Compound	Space group	Case	Functional	Remark	Result
Q³ α-cristobalite SiO$_{2}$(101) surface (4.9 SiOH nm⁻²)	-	band of the antisymmetric deformation of CH3 bonded to N (8 modes per cell) at the reacting site before the step O-Hf(C5H5)(NMe2)2* → O-HfH(C5H5)(NMe2)* + MeN=CH2 (earlier: HfCp(NMe2)3 binds at O-H and loses NMe2 as HNMe2), 1.6 nm² cell	DFT (PBEsol)	not checked against measurements; rough, from few k-points	infrared intensity (per cell, summed over both in-plane directions) 90 km/mol
solid C15H30N3S6Sb (SMILES CCN(CC)C(=S)[S][Sb]([S]C(=S)N(CC)CC)[S]C(=S)N(CC)CC)	-	molecular crystal, space group P21/c, 4 formula units per primitive cell, an ordered model of a disordered crystal	rev-vdW-DF2	-	density 1.583 g/cm³; lattice constant along the unique axis 13.317 Å
reaction AlCpI* → AlI* + (Cp)* on Al-terminated Al3Ti(110)	-	-	harmonic transition-state theory on r2SCAN+rVV10//rev-vdW-DF2	the same calculation in rev-vdW-DF2 missed its lab check on barriers	log10 of the forward rate constant in s⁻¹ (200 °C) 6.6; log10 of the forward rate constant in s⁻¹ (300 °C) 7.7; log10 of the forward rate constant in s⁻¹ (400 °C) 8.5; log10 of the backward rate constant in s⁻¹ (300 °C, per site at unit coverages) 10.7
gas-phase ligand-exchange reaction Ti(CH$_{3}$)Cl$_{3}$ + BH$_{3}$ → TiH(CH$_{3}$)Cl$_{2}$ + BH$_{2}$Cl	-	-	collision-limit rate theory on PBE0-D3(BJ)//ωB97X-D3(BJ)	not checked against measurements; no saddle was found, and the real rate may be far lower; the pair may be trapped as a complex	log10 of an upper bound on the rate constant in cm³ molecule⁻¹ s⁻¹ (100 °C, high-pressure limit) -20.5; log10 of an upper bound on the rate constant in cm³ molecule⁻¹ s⁻¹ (200 °C, high-pressure limit) -17.8; log10 of an upper bound on the rate constant in cm³ molecule⁻¹ s⁻¹ (300 °C, high-pressure limit) -16.0; log10 of an upper bound on the rate constant in cm³ molecule⁻¹ s⁻¹ (400 °C, high-pressure limit) -14.7
the gas-phase dissociative ionization e⁻ + WCl5(OH2) → WCl5⁺ + H2O + 2 e⁻	-	-	r2SCAN-D4//ωB97X-D3(BJ)	not checked against measurements	thermochemical threshold energy at 0 K 8.96 eV
hydroxylated monoclinic HfO$_{2}$(001) with 7.6 bridging OH/nm²	-	reaction O-Hf(C5H5)(NMe2)2* + H2O → O-Hf(C5H5)(NMe2)(OH)* + HNMe2 (co-reactant's ligand exchange; following O-H* + HfCp(NMe2)3 → O-Hf(C5H5)(NMe2)2* + HNMe2; the grafted Hf is bonded to two O and one OH of the surface), 1.06 nm² cell	transition-state theory on RPBE//r2SCAN+rVV10	r2SCAN+rVV10 missed its lab check on barriers; a higher saddle may lie on the way; the barrier may be largely the molecule's release from another site	log10 of the rate of crossing the barrier in s⁻¹ (from the gas at 1 Torr, per free site, 100 °C) -9.4; log10 of the rate of crossing the barrier in s⁻¹ (from the gas at 1 Torr, per free site, 200 °C) -7.0; log10 of the rate of crossing the barrier in s⁻¹ (from the gas at 1 Torr, per free site, 300 °C) -5.5; log10 of the rate of crossing the barrier in s⁻¹ (from the gas at 1 Torr, per free site, 400 °C) -4.4
zirconium trialuminide (Al$_{3}$Zr)	#139	V$_\text{Al}$, site of multiplicity 4 and symmetry -4m2, D023 structure	r2SCAN + dilute-defect thermodynamics	this method missed its lab check on diffusion in compounds	effective (Arrhenius) formation energy at 300 °C (stoichiometric crystal) 2.11 eV; effective (Arrhenius) formation energy at 300 °C (0.2 at.% excess Al) 2.64 eV; effective (Arrhenius) formation energy at 300 °C (0.2 at.% excess Zr) 1.70 eV
Zn(C$_{2}$H$_{5}$)* + RhF$_{6}$* → Zn(C$_{2}$H$_{5}$)F* + RhF$_{5}$* on Rh(111)	-	-	rev-vdW-DF2	the saddle is only one stage's, and another may be higher; DFT didn't follow the whole path	Rh-F distance in the transition state (breaking bond) 2.47 Å; Zn-F distance in the transition state (forming bond) 2.01 Å; magnitude of the transition state's imaginary frequency (rigid slab) 99 cm-1; net Bader charge on the adsorbate in the transition state -1.07 e; zero-point correction to the forward barrier -0.04 eV
a-Ga$_{2}$O$_{3}$	-	reaction Ga-O + H2O → Ga-OH + H-O of one molecule with one Ga-O bond, at one 1.89 Å bond picked for a low transition state, with the attacked Ga bonded to 5 O, and the leaving O to 3 Ga at angles of 103° and 118° to the bond	rev-vdW-DF2 on r2SCAN+rVV10 geometries	the same calculation in r2SCAN+rVV10 missed its lab check on reaction energies; a learned potential made the glass; other bonds change too; the search is unsure in glasses with a metal	reaction energy (from the free gas and the empty glass, negative if favourable) -0.48 eV
Ge(100)-(2×1), with one OH and one H on each dimer, and every OH on the same side of the row	-	band of the O-H stretch of OH bonded to Ge (2 modes per cell) at the reacting site after the step O-H* + MoO2Cl2 → O-MoO2Cl* + HCl, 1.3 nm² cell	r2SCAN+rVV10	the product may have lower forms	harmonic wavenumber of the band's lowest mode 3761 cm-1; harmonic wavenumber of the band's highest mode 3774 cm-1
gas-phase dissociative ionization e⁻ + RuCp(allyl)(CO) → Ru(allyl)(CO)⁺ + Cp + 2 e⁻	-	-	B2GP-PLYP-D3(BJ)//ωB97X-D3(BJ)	not checked against measurements	thermochemical threshold energy at 0 K 11.65 eV
diamond cubic Si	Fd-3m	C on Si's site next to Te on Si's site, charge +1, C3v symmetry, atom: the defect's C, with 3 Si as neighbours	r2SCAN meta-GGA	-	single-atom (Einstein) wavenumber (stiffest axis, with all other atoms held) 647 cm-1; single-atom (Einstein) wavenumber (middle axis, with all other atoms held) 641 cm-1; single-atom (Einstein) wavenumber (softest axis, with all other atoms held) 342 cm-1